Simulation summary

* α-cristobalite SiO2(101) with 4.9 single silanols per nm², O atom (in Cl2HMoO2; bonded to H and Mo; donating an H bond to O) of the adsorbed product of the step O-MoOCl3* + H2O → O-MoOCl2(OH)* + HCl (earlier: MoOCl4 binds at O-H and loses Cl as HCl), coverage 0.61 per nm²: r²SCAN ΔSCF on r²SCAN+rVV10 geometries (remark: its lab check passed, but had no case like this; the product may have lower forms) O 1s BE (vs. E$_{vac}$ of the adsorbate-free surface, one-point calibration to experiment) 537.49 eV, binding energy offset of the oxygen 1s photoemission peak from the substrate's own peak -0.48 eV, O 1s CLS in the initial-state approximation, relative to the substrate peak 0.66 eV, relaxation contribution to the O 1s chemical shift with respect to the substrate peak -1.14 eV